Calculated properties

Calculations on the aqueous cleavage of the Si-N bond of Si(SiH3)3-NHSiH3 (a cluster model of silicon-rich nitride) by HF (3 further explicit waters, etchant at 1 mol/L, associative path) with r2SCAN-D4/SMD//B3LYP-D4 (remark: this method missed its lab check) yield a ΔGRC relative to isolated reactants (T = 25 °C) of 25.0 kJ mol⁻¹, a relative Gibbs energy of TS1 (Si-F formation, 25 °C, separated reactants taken as zero) of 60.7 kJ mol⁻¹, a G(adduct intermediate) − G(separated reactants) at 25 °C of 11.9 kJ mol⁻¹ and a relative free energy of the product complex (PC) at 25 °C, with the sum of the isolated reactants set to zero of -4.4 kJ mol⁻¹.
With rev-vdW-DF2, we obtain for the band of the antisymmetric deformation of GeH3 bonded to Si (mixed with the antisymmetric deformation of GeH3 bonded to Sn; 2 modes per cell) at the reacting site after the step Ge2H6(g) → GeH3* + GeH3* (at the two atoms of one dimer (bare Si and bare Sn)) on (001) face of silicon (2×1 structure, rest of the surface covered with H) (2.4 nm² cell) (remark: not checked against measurements; the product may have lower forms) a per-cell infrared absorption intensity for light polarized normal to the surface of 3.1 km/mol.
With DD-r2SCAN, we obtain for Ga on the In site complexed with the In vacancy (GaIn–VIn) in bixbyite indium oxide in Ia-3 (on the In site with 6 O neighbours at a mean 2.19 Å and the In site with 6 O neighbours at a mean 2.19 Å, net spin 0 μB at charge -1 and 1 μB at charge -2, in a metastable form at charge -1) (remark: a lower electronic state was found; one charge is never the lowest (negative U); one vibration describes it poorly; such barriers missed their lab check, and real ones can be far lower) a classical electron trapping barrier from configuration-coordinate potential energy curves, defect charge -1 before capture of 0.78 eV.
With CCSD(T)//ωB97X-D3(BJ), we obtain for the gas-phase dissociative electron attachment e⁻ + ZnH(NHtBu) → ZnH⁻ + NHtBu (remark: not checked against measurements) a thermochemical threshold at 0 K of 2.76 eV.
With ωB97X-D3(BJ), we obtain for the transition state of the gas-phase protolysis W((CH3)3CN)2(N(CH3)2)2 + N2H4 → W((CH3)3CN)2(N(CH3)2)(NH2NH) + HN(CH3)2 (singlet path) an imaginary-mode wavenumber (magnitude) of 1310 cm-1 and a Σq_Hirshfeld (atoms of reactant 1) of -0.01 e.
With LAK on r2SCAN geometries, we obtain for an O atom (bonded to 4 Zn; 3.57 Å from the defect) at an O vacancy holding one H (charge -1; as H on metal; the missing O was bonded to 4 Zn; nearest metals Zn at 1.7 Å, Zn at 1.8 Å, Zn at 1.9 Å, Zn at 2.1 Å and Zn at 3.2 Å) in amorphous In-Zn oxide (In:Zn = 1:5) (remark: such values missed their lab check; a learned potential made the glass; it may ionize in a larger cell; metals trap two of the electrons, and in HSE06 such forms are almost never as stable as charge +1) a NQCC C_Q for ¹⁷O of -1.54 MHz.
Calculations on a loss peak (mostly the N-H stretch of hydrogen-bonded NH2 bonded to Hf and Si) in the infrared difference spectrum (after less before, reacting groups only, field normal to the surface, 20 cm-1 line width) of the step N-HfCl(NH2)2* + NH3 → N-Hf(NH2)3* + HCl (earlier: HfCl4 binds at N-H and loses Cl as HCl, then NH3 replaces the grafted group's Cl with NH2, releasing HCl (twice)) on β-Si3N4(0001) covered with NH2 (6.0 nm⁻²) and NH (6.0 nm⁻²) (1.5 nm² cell) with r2SCAN+rVV10 (remark: not checked against measurements; the product may have lower forms) yield an equivalent single-line IR intensity of the bleach (peak-height basis, per cell) of 13 km/mol.
Calculations on an O atom (in C3CoO3; bonded to C, and to Ti of the surface; O-C 1.23 Å, O-surface Ti 2.11 Å) of reacted Co(CO)3(NO) (split into C3CoO3 (on Si and Ti), N (on Si and Ti) and O (on Si and Ti)) on clean C54 TiSi2(001) surface (coverage 0.64 per nm²) with PBEsol ΔSCF on r2SCAN+rVV10 geometries (remark: its lab check passed, but had no case like this; the thin slab distorts; the surface is metastable, as it has a lower form; other products may be lower) yield an O 1s core-level binding energy relative to EF (calibrated against one experimental peak) of 532.00 eV.
Calculations on an O atom (of a hydroxyl; neighbours In at 2.10 Å (which has 6 O), In at 2.20 Å (5 O), In at 2.32 Å (6 O); H at 0.973 Å; 0.97 Å from the defect) at interstitial H (charge +1; as a hydroxyl; nearest metals Zn at 2.3 Å, In at 2.5 Å, In at 2.5 Å, In at 2.7 Å and In at 2.8 Å) in amorphous indium zinc oxide with an atomic In:Zn ratio of 1:3 with r2SCAN meta-GGA (remark: not checked against measurements; a learned potential made the glass; without the cell's charged background, about 0.2 eV higher per unit of positive charge; with the core hole its sign may differ) yield an initial-state chemical shift of the O 1s binding energy from its mean in the defect-free film of 1.06 eV and an initial-state chemical shift of the O 1s XPS binding energy from the same atom's defect-free value of 1.86 eV.
Calculations on an O atom (bonded to 1 Ga and 2 Zn; 3.06 Å from the defect) at an O vacancy holding one H (charge +1; as H on metal; the missing O was bonded to 1 Ga and 3 Zn; nearest metals Zn at 1.8 Å, Zn at 1.8 Å, Zn at 2.2 Å, Ga at 2.7 Å and Zn at 3.3 Å) in amorphous In-Ga-Zn oxide (In:Ga:Zn = 1:1:2) with LAK on r2SCAN geometries (remark: such values missed their lab check; a learned potential made the glass) yield a NQCC C_Q for ¹⁷O of 4.21 MHz.
With r2SCAN meta-GGA, we obtain for an O atom (bonded to 4 Zn; 3.94 Å from the defect) at interstitial H (charge +1; as a hydroxyl; nearest metals Ga at 2.4 Å, Zn at 2.4 Å, Zn at 2.5 Å, Zn at 2.9 Å and Zn at 3.0 Å) in amorphous gallium zinc oxide with an atomic Ga:Zn ratio of 1:2 (remark: such values missed their lab check; a learned potential made the glass; includes a lasting rearrangement of the glass) a NQCC C_Q for ¹⁷O of -1.71 MHz and an asymmetry parameter of the nuclear quadrupole interaction of 0.60.
Calculations on cobalt solute at the Σ7 CSL symmetric tilt boundary (321)[-111] in fcc iridium (one solute atom per 0.83 nm²) with DFT (PBEsol) (remark: only its sign in r2SCAN was checked against measurements) yield a Δ(2γ_int) per solute atom in the Rice-Wang model, solute at its most stable site on either fracture surface (negative = embrittling) of -0.50 eV.
With RPBE//rev-vdW-DF2, we obtain for adsorbed SiH3SiHSiH3 on Si-terminated NbSi2(10-12) carrying 16.3 pre-adsorbed F per nm² (1.53 nm² cell) (remark: the same calculation in rev-vdW-DF2 missed its lab check on clean surfaces; the surface itself rearranges; the layer rearranges into a lower form than its reference; the layer has a lower arrangement that the search missed; may include a further rebuilding of the surface) a formation energy w.r.t. SiH4(g) + H2(g) of 0.75 eV.
With r2SCAN ΔSCF, we obtain for an O atom (of a hydroxyl; neighbours Ga at 1.84 Å (which has 4 O), In at 2.11 Å (6 O); H at 1.002 Å; 1.0 Å from the defect) at an O vacancy holding two H (charge +2; as one H on metal and a hydroxyl; the missing O was bonded to 1 In, 1 Ga and 1 Zn; nearest metals Zn at 1.9 Å, Ga at 2.1 Å, In at 2.9 Å, Ga at 3.3 Å and Ga at 3.3 Å) in amorphous In-Ga-Zn oxide (In:Ga:Zn = 1:2:1) (remark: a learned potential made the glass; without the cell's charged background, about 0.2 eV higher per unit of positive charge) a core-electron binding energy shift ΔCEBE of O 1s from the O mean in the defect-free film of 1.37 eV.
Calculations on a surface Al atom (bonded to 9 Al, and to Cl of the adsorbate; 0.1 Å above the adsorbate-free surface's top heavy atom) beside the adsorbed product of the step BCl3 → BCl2* + Cl* on adsorbate-free Al(111) (coverage 0.91 per nm²) with PBEsol ΔSCF on r2SCAN+rVV10 geometries (remark: its lab check passed, but had no case like this; the product may have lower forms) yield an Al 2p3/2 core-level binding energy relative to EF (calibrated against one experimental peak) of 73.09 eV and a ΔBE(Al 2p3/2) vs. the substrate peak of 0.44 eV.
With DFT (PBEsol), we obtain for the band of the B-Cl stretch of Cl bonded to B and Mo (mixed with the symmetric Mo-B stretch of B bonded to two Cl and three Mo; one mode per cell) at the reacting site after the step BCl3 → BCl2* + Cl* on adsorbate-free Mo(110) (1.1 nm² cell) (remark: such values missed their lab check in r2SCAN+rVV10; the product may have lower forms) a harmonic vibrational frequency of 649 cm-1.
Calculations on SiH2I2 on Ni/Si-terminated NiSi(111) with preadsorbed acac (1.9 nm⁻²) (1.54 nm² cell, acac: acetylacetonate) with optB88-vdW//rev-vdW-DF2 (remark: the same calculation in rev-vdW-DF2 missed its lab check on clean surfaces; an adsorbed state may be short-lived; the clean surface's cell may differ in width; it binds differently on the clean surface) yield a ΔE_ads relative to the clean surface (positive = weaker adsorption) of -0.06 eV.
With HSE06 hybrid DFT, we obtain for In on Hf's site next to Ta on Hf's site in monoclinic HfO2 in P21/c (charge -1, spin 1/2, about C1 symmetry, nucleus: O with 3 Hf at 2.16 to 2.25 Å and 1 Ta at 2.17 Å, 2.17 Å from the atom with the most spin) a ¹⁷O hyperfine coupling (Axx + Ayy + Azz)/3 of 1.39 MHz, an axial component of the ¹⁷O hyperfine tensor, (A∥ − A_iso)/2 of -3.96 MHz, a ¹⁷O NQCC of -1.06 MHz, a nuclear quadrupole coupling asymmetry η of 0.55, a net spin within the atom's Voronoi cell of 0.041 electrons and a p-orbital spin population in the atom's PAW sphere of 0.009 electrons.
With BEEF-vdW on rescaled rev-vdW-DF2 geometries, we obtain for subsurface interstitial F under the Rh(110) surface (1.6 F atoms/nm², most stable site 2.15 to 4.3 Å deep) (remark: the same calculation in rev-vdW-DF2 missed its lab check on pure metals) a formation energy of absorbed fluorine from HF(g) with ½ H2(g) as byproduct (negative means exothermic) of 5.07 eV and an energy with respect to surface-adsorbed F of 5.26 eV.
With a mean-field microkinetic model on r2SCAN+rVV10//rev-vdW-DF2 (worse than guessing on published processes), we obtain for TiCl4/NH3/H2 thermal ALD of TiN (dosed in that order) on N/Ti-terminated TiN(100) (doses: 10 Pa for 2 s then 100 Pa for 10 s then 100 Pa for 10 s, with 5 s purges) (remark: this model missed its lab check; the model lacks some of a nitride's states, so a lack of growth may be false; no growth of TiN; that may be false, as this functional puts deposition too far uphill) a net per-cycle N growth at 100 °C of 0.00 atoms/nm², a net per-cycle Ti growth at 100 °C of 0.00 atoms/nm², a net per-cycle N growth at 200 °C of 0.00 atoms/nm², a net per-cycle Ti growth at 200 °C of 0.00 atoms/nm², a net per-cycle N growth at 300 °C of 0.00 atoms/nm² and a net per-cycle Ti growth at 300 °C of 0.00 atoms/nm².
With PBE0-D3(BJ) on r2SCAN+rVV10 geometries, we obtain for the reaction Ge-S + NH3 → Ge-NH2 + H-S of one molecule with one Ge-S bond in amorphous GeS2 (at one 2.15 Å bond picked for a low transition state, with the attacked Ge bonded to 3 S, and the leaving S to 2 Ge at an angle of 105° to the bond) (remark: the same calculation in r2SCAN+rVV10 missed its lab check on reaction energies; a learned potential made the glass; other bonds change too; includes a settling of the glass itself) an energy change on reaction, starting from the free gas and the gas-free glass (negative when favoured) of -0.98 eV.
With RPBE, we obtain for an O vacancy near the interface of orthorhombic HfO2(100) on amorphous Al2O3 (0.7 Å into the amorphous Al2O3 from interface 1, total charge 0, reaction: the O vacancy + H2 → 2 H on its cations) (remark: one path at one site in one model; may include a change elsewhere in the stack; not checked against measurements) an EFS relative to neutral site + H2(g) of -0.40 eV.
With harmonic transition-state theory on RPBE//rev-vdW-DF2, we obtain for the reaction ZrCpCl3* → ZrCl3* + (Cp)* on Si-terminated ZrSi2(021) (axes c < a < b) a common logarithm of the rate constant of the back reaction in s⁻¹ per site, at 300 °C and unit coverages of 1.7 and a reactive sticking coefficient at 300 °C (log10) of -19.6.
Calculations on wurtzite-type GaN with beryllium substituted on 25% and zirconium on 25% of the cation sites (stress-free, one quasi-random Ga24Be12Zr12N48 cell, uniform polarization reversal through the layered hexagonal structure) with r2SCAN+rVV10 (remark: not checked against measurements) yield a switching barrier Eb of 219.5 meV per formula unit, an energy difference between the reversed and initial states at fixed dopant positions of 17.7 meV per formula unit and a c-axis spontaneous polarization, half the polarization change on switching of 107.4 μC/cm2.
With r2SCAN+rVV10, we obtain for a shorted capacitor of polar (Pca21) Hf0.5Zr0.5O2 (001) on Ti-ended TiN(111) and under Ta(110) (8 cation planes thick, ordered alloy, rock-salt TiN and bcc Ta strained to fit the film, abrupt single-domain model, polarization counted from cubic fluorite, polarized toward the top interface, planes counted from the interface that the polarization points away from) (remark: not checked against measurements) a layer-averaged cation Bader charge (cation layer 7) of 2.66 e and a layer-averaged cation Bader charge (cation layer 8) of 2.21 e.
Calculations on surface reaction Mo(CO)6* → Mo(CO)5* + CO* over Si-terminated tetragonal MoSi2(112) pre-covered by 6.1 Cl atoms per square nanometre (1.65 nm² cell) with harmonic transition-state theory on rev-vdW-DF2 (remark: this method missed its lab check on clean surfaces' barriers; the surface itself rearranges; the search may have missed a lower arrangement of the layer; may include a further rebuilding of the surface; may be too fast, as any rise to the separated fragments isn't counted) yield a base-10 logarithm of the forward reaction rate constant in s⁻¹ at 200 °C of -3.2, a base-10 logarithm of the forward reaction rate constant in s⁻¹ at 300 °C of -0.3, a base-10 logarithm of the forward reaction rate constant in s⁻¹ at 400 °C of 1.8 and a log₁₀ of the reaction probability per gas-surface collision at 300 °C, without blocking by the layer of -13.0.
With r2SCAN meta-GGA, we obtain for a Ga atom (with a share of the trapped electrons; neighbours O at 1.90, 1.92 and 1.93 Å; nearest metal Ga at 2.42 Å; 1.61 Å from the defect) at an O vacancy with one H 3.6 Å away (charge -1; as H on metal; the missing O was bonded to 2 Ga and 1 Zn; the metals nearest to the vacant site are Ga at 1.5 Å, Ga at 1.6 Å, Zn at 2.1 Å, Ga at 3.2 Å and Ga at 3.2 Å) in amorphous gallium zinc oxide with an atomic Ga:Zn ratio of 2:1 (remark: not checked against measurements; a learned potential made the glass; metals trap two of the electrons; includes a lasting rearrangement of the glass; without the cell's charged background, about 0.2 eV higher per unit of positive charge; with the core hole its sign may differ) an initial-state chemical shift of the Ga 1s binding energy from its mean in the defect-free film of -0.16 eV and an initial-state chemical shift of the Ga 1s XPS binding energy from the same atom's defect-free value of 0.14 eV.
Calculations on N replacing O, plus added F, near the interface of an amorphous Al2O3 layer on amorphous InGaZnO4 (6.5 Å into the amorphous InGaZnO4 from interface 1) with HSE06 hybrid DFT (remark: one site in one model; the glass itself may hold the carrier; includes a wider rearrangement of the stack; this method missed its lab check) yield a +2/+1 trap level above the valence band edge of amorphous InGaZnO4 of 2.40 eV.
Calculations on the etch step SF6(g) → 3 F (each on 1 Al) + SF3 (on 1 N) (SF6 breaking its S-F bond) on bare AlN(10-10) (0.93 nm² cell) with r2SCAN+rVV10 (remark: charges from the smooth valence density) yield a Bader charge on the reacting Al in the TS of 2.40 e, a Bader charge on the reacting N in the TS of -2.30 e, a Bader charge on the reacting S in the TS of 3.55 e and a Bader charge on the reacting F in the TS of -0.66 e.
Calculations on N_i migration in hexagonal TiB2 (titanium diboride) in P6/mmm (at the highest saddle for diffusion within the (001) plane, N next to 1 B) with r2SCAN meta-GGA yield a N Bader charge of -1.76 e and a QTAIM atomic basin volume of N of 8.5 Å³.
With RPBE//rev-vdW-DF2, we obtain for adsorbed AlH(CH3)2 on Al-terminated Al3Ta(110) carrying 7.2 pre-adsorbed Br per nm² (1.4 nm² cell) (remark: the same calculation in rev-vdW-DF2 missed its lab check on clean surfaces; the surface itself rearranges; the layer rearranges into a lower form than its reference; may include a further rebuilding of the surface) an adsorption energy (negative values indicate binding) of -0.35 eV.
Calculations on Be/Zr co-doped zinc-blende AlN (12.5% Be and 12.5% Zr, as fractions of cation sites) (stress-free, one quasi-random Al36Be6Zr6N48 cell) with DFT (PBEsol) (remark: not checked against measurements) yield a relative energy (wurtzite phase = 0) of 43.7 meV per formula unit.